Computed values

With PBEsol, we obtain for the Rh₄Sc₄Y₅(101) surface (I4/m, No. 87) (7.8 Å thick film) a D(E) averaged from about 0.2 eV below to about 0.2 eV above EF of 1.038 states/eV per atom. Calculations on the Pt₂BaSb₂(110) surface (C2/m, No. 12) (14.3 Å thick film) with LDA yield a D(E) averaged from about 0.2 eV below to about 0.2 eV above EF of 0.486 states/eV per atom. With HSE06, we obtain for the AuNb₄(100) surface (C2/m, No. 12) (6.7 Å thick film) a D(E) averaged from about 0.2 eV below to about 0.2 eV above EF of 1.110 states/eV per atom. With PBEsol+SOC, we obtain for SrCoNi2 (R-3m) a D(E) averaged from about 0.2 eV below to about 0.2 eV above EF of 1.043 states/eV per atom, a largest local magnetic moment (spin contribution) of 1.557 Bohr magnetons and a largest magnitude of the atomic orbital moment μL of 0.034 Bohr magnetons. Calculations on a nanosheet of NbF₄ (I4/mmm, No. 139) (3-layer slab) with r2SCAN+rVV10 (remark: doubtful: the average over energy may be far from the value at the Fermi level itself, and can even change the other way) yield a D(E) averaged from about 0.2 eV below to about 0.2 eV above EF of 0.387 states/eV per atom. With HSE06, we obtain for Ta4GaGeC2 (P-6m2) a D(E) averaged from about 0.2 eV below to about 0.2 eV above EF of 0.292 states/eV per atom. Calculations on the MoTi₅(110) surface (P-1, No. 2) (10.5 Å thick film) with HSE06 yield a D(E) averaged from about 0.2 eV below to about 0.2 eV above EF of 0.863 states/eV per atom. With PBEsol, we obtain for the (010) surface of Nb4Ni (Fmmm) (6.4 Å film) a D(E) averaged from about 0.2 eV below to about 0.2 eV above EF of 1.174 states/eV per atom. Calculations on the MoCrAs₂(110) surface (Pmc2₁, No. 26) (14.5 Å thick film) with PBEsol (remark: doubtful) yield a D(E) averaged from about 0.2 eV below to about 0.2 eV above EF of 0.759 states/eV per atom, a spin polarization around the Fermi energy of -5.17 % and a largest local magnetic moment (spin contribution) of 1.829 Bohr magnetons. With HSE06, we obtain for the Zn₂AuZr(110) surface (F-43m, No. 216) (11.4 Å thick film) a D(E) averaged from about 0.2 eV below to about 0.2 eV above EF of 0.261 states/eV per atom. Calculations on the (110) surface of Ru2NiAl2 (I4mm) (4.2 Å film) with r²SCAN yield a D(E) averaged from about 0.2 eV below to about 0.2 eV above EF of 0.790 states/eV per atom. With LDA, we obtain for TiV3C2P2 (P3m1) a D(E) averaged from about 0.2 eV below to about 0.2 eV above EF of 0.370 states/eV per atom.